Calculated properties

| Crystal | Space group | Case | Functional | Remark | Isotropic ²⁹Si hyperfine coupling a [MHz] | Axial ²⁹Si hyperfine coupling b (A∥ = a + 2b) [MHz] |
|---|---|---|---|---|---|---|
| 4H-SiC | - | Mg-O pair (Mg_Si–O_C), 4H polytype, charge +1, spin 1/2, on the hexagonal site of C and the quasi-cubic site of Si, about C1 symmetry, nucleus: Si with 4 C at 1.86 to 1.90 Å, 1.86 Å from the atom with the most spin | PBEsol on HSE06 geometries | the isotropic part lacks core polarization | 14.7 | -0.57 |
| Si-I | - | Bi-N pair (Bi_Si–N_i), charge +1, spin 1/2, about Cs symmetry, nucleus: Si with 4 Si at 2.34 to 2.36 Å, 5.73 Å from the atom with the most spin, mean of 2 alike | r2SCAN on HSE06 geometries | sensitive to the k-mesh; the isotropic part lacks core polarization | -9.11 | -1.08 |
| Si2N2O | Cmc21 | Co on Si's site, charge -2, spin 3/2, about C1 symmetry, nucleus: Si with 1 O at 1.64 Å and 3 N at 1.64 to 1.74 Å, 2.98 Å from the atom with the most spin | DD-PBE0 on HSE06 geometries | the isotropic part lacks core polarization | -0.83 | -0.52 |
| zinc-blende SiGe | F-43m | Mn on Si's site, an ordered alloy, charge 0, spin 3/2, about C3v symmetry, nucleus: Si with 4 Ge at 2.37 to 2.40 Å, 4.01 Å from the atom with the most spin, mean of 3 alike | HSE06 | may be spin-contaminated; sensitive to the k-mesh; the isotropic part lacks core polarization | -7.91 | -0.76 |
| beta-Si3N4 | P63/m | interstitial Rh, charge -2, spin 1/2, about C3h symmetry, nucleus: Si with 4 N at 1.77 to 1.85 Å and 1 Rh at 2.47 Å, 2.47 Å from the atom with the most spin, mean of 3 alike | r2SCAN on HSE06 geometries | this charge is never the stable one; the isotropic part lacks core polarization | -40.0 | -7.26 |
| zinc-blende GaAs | #216 | Si-vacancy pair (Si_As–Vac_Ga), charge -1, spin 1/2, about Cs symmetry, nucleus: Si with 3 Ga at 2.40 Å, part of the defect, 4.15 Å from the atom with the most spin | r2SCAN on HSE06 geometries | this charge is never the stable one; the isotropic part lacks core polarization | -2.28 | 0.92 |
| quartz (SiO2) | #154 | B-Li pair (B_Si–Li_i), charge +1, spin 1/2, about C1 symmetry, nucleus: Si with 4 O at 1.59 to 1.67 Å, 1.67 Å from the atom with the most spin | DD-PBE0 on HSE06 geometries | the isotropic part lacks core polarization | 35.7 | -0.78 |